Ag₃NbSeTe₃ [R3m] / r2SCAN meta-GGA / CBM effective mass 1.10 m₀
Tl₂YbCl₄ [I4/mmm] / HSE06 hybrid DFT / calculated direct band gap 2.037 eV
Mg₂ZnN₂ [I4/mmm], +1% uniaxial strain parallel to [100] / r2SCAN meta-GGA / atomic volume 12 Å^3/atom
In2Bi2Se5 [P-3m1], -4.5% biaxial strain in the (0001) plane / HSE06+D3(BJ) / calculated bandgap energy 0.0 eV
copper(III) fluoride (CuF₃) [C2/m] / r2SCAN+rVV10 / largest local magnetic moment (spin contribution) 1.129 Bohr magnetons
Cs₂PdF₃Cl [Amm2] / HSE06 hybrid DFT (remark: doubtful) / mh* (harmonic average over directions) 3.225 m₀
PtRhAl₂ [I4̄m2], cell parameters taken from PtNiAl₂ / r2SCAN+rVV10 / ρλ figure of merit for basal-plane transport 9.365 10⁻¹⁶ Ω m² / ρλ product along [001] 10.33 10⁻¹⁶ Ω m²
MgAl2SeS3 [Cm] / r2SCAN+D3(BJ)-ATM / calculated bandgap energy 3.0 eV
Nb₂Mo₃Si [Cmmm] / DFT-LDA / N(E) within ~0.4 eV of EF 0.775 states/eV per atom
TaZr₂S₆ [P3̄m1], cell parameters taken from TaZr₂Se₆ / rVV10 / N(E) within ~0.2 eV of EF 0.372 states/eV per atom
CuSi [Immm], at a pressure of 10 GPa / r2SCAN meta-GGA / lattice constant a 2.471 Å / lattice parameter b 3.526 Å / unit cell dimension c 11.84 Å / ρ_calc 5.897 g/cm³ / average nearest-neighbor distance ⟨dNN⟩ 2.357 Å / min. Cu–1NN distance 2.378 Å
indium sulfide (In₂S₃) [Imm2], +2% uniaxial strain parallel to [100] / DFT (PBEsol) / strain energy 1.756 meV atom⁻¹ / uniaxial stress σ (positive in tension) 1.142 GPa
Sr₃GaO [Pm3̄m] / MACE-MPA-0 (machine-learned potential) / B0 37 GPa
YCu2GeSi [I4mm] / HSE12s / calculated bandgap energy 0.0 eV
SrScAgSe₃ [Cmcm] / BLYP / formation energy -1.5 eV atom⁻¹
Bi₃SbS₄O₄ [Amm2] / r2SCAN meta-GGA / average distance from Sb to its 4 nearest neighbors 2.202 Å
Zn2PtAg [P4/mmm] / LDA+SOC (remark: doubtful) / average Fermi velocity 9.062 10⁵ m/s
Ge5SnS4Se2 [P-3m1] / r2SCAN meta-GGA / atomic volume 21 Å^3/atom
Ca3STe2 [I4/mmm] / PBEsol on HSE06 bands with spin–orbit coupling / isotropically averaged electron mobility μe at 300 K 62.15 cm2/V·s / μe in the basal plane at 300 K 71.29 cm2/V·s / electron mobility μe in the c direction at 300 K 43.88 cm2/V·s / μp at 300 K (isotropic average) 65.44 cm2/V·s / in-plane (ab) hole mobility at 300 K 78.90 cm2/V·s / c-axis hole mobility at 300 K 38.54 cm2/V·s
BaPb₃O₄ [I4mm], -0.75% uniaxial strain parallel to [100] / r2SCAN meta-GGA / lowest zone-center optical phonon frequency (negative if imaginary) 58.84 cm^-1 / ε∞ (isotropic average) 5.319 / n_avg (long-wavelength limit, mean over directions) 2.306
ZrNb₂C₂ [R3̄m], cell parameters taken from TaNb₂C₂ / vdW-DF-cx / N(E) within ~0.2 eV of EF 0.297 states/eV per atom
In₂Ga₂P₃Sb [Cmm2] / r2SCAN meta-GGA / atomic volume 25 Å^3/atom
PtSe [R3m] / r2SCAN+SOC / N(E) within ~0.2 eV of EF 0.441 states/eV per atom
Ti₃NiCu₈ [P3̄m1] / WC / N(E) within ~0.4 eV of EF 0.717 states/eV per atom